Simulation summary

compound	symmetry	functional	result
CsRbMgI4	P21/m	r²SCAN+rVV10	NN Mg–I separation 2.70 Å; NN Rb–I separation 3.69 Å; NN Cs–I separation 3.80 Å
FeF2	C2/m, No. 12	HSE06	theoretical energy gap 3.51 eV
Cs3Pb2I3Br4	Immm, No. 71	r²SCAN+rVV10	average Bader charge of Cs 0.87 e; average Bader charge of Pb 1.09 e; average Bader charge of I -0.64 e; average Bader charge of Br -0.72 e
KGd(SO4)2	P-1, No. 2	r2SCAN	enthalpy of formation -2.25 eV atom⁻¹
YbAgO2	R-3m	r2SCAN	VB1–VB2 splitting in the spin channel of the VBM 0.00 eV
BaAu2In5	C2/m, No. 12	r2SCAN	worst-axis ρ_0λ 23.7 ×10⁻¹⁶ Ω m²
CaYAsSe	R3m, No. 160	r²SCAN+rVV10 shifted to the HSE06 gap	theoretical E_onset − E_g 0.86 eV; photon energy hν at the 10 per micron onset of direct absorption 2.21 eV; absorption coefficient at 589 nm from direct transitions 6.6 per μm; theoretical maximum power conversion efficiency of a 0.5 μm thick solar cell from direct absorption 11.0 %
Rh6Al2B	Fm-3m, No. 225	r2SCAN	stiffness matrix element C11 341 GPa; stiffness matrix element C12 184 GPa; stiffness matrix element C44 122 GPa
Sm3Tb(PO4)4	Cm	r2SCAN	energy above the hull (EAH) 1 meV atom⁻¹; ρ_calc 5.48 g/cm³
TiVAs2	P-3m1	r2SCAN	4p-projected electron count per As site in the occupied bands 3.9; occupied As 4p band center relative to the Fermi level -3.43 eV
C17H22N2O2	P1	r²SCAN+rVV10	theoretical energy gap 3.61 eV
LaW9O28	P6mm, No. 183	r²SCAN+U	La atomic magnetic moment μ(La) -0.05 μB